Simulation summary

Y₃CuO₆ (space group P-1) was studied in r²SCAN, where its Debye temperature from elastic constants equals 500.4 K.